First-principles data

monoclinic ZrO2 in P21/c, interstitial H next to interstitial H, charge -1, spin 1/2, about C1 symmetry, nucleus: Zr with 7 O at 2.04 to 2.31 Å, 4.01 Å from the atom with the most spin
functional: r²SCAN on HSE06 geometries
remark: hardly checked against measurements for such a metal; this charge is never the stable one; much of the isotropic part may be the PAW potential's error; the isotropic part is numerically unsure by about 3 MHz; the orbital term is left out, and may be large; the isotropic part lacks core polarization; in a test radical the isotropic part was over 25% off the all-electron value
isotropic component of the ⁹¹Zr hyperfine tensor: 5.29 MHz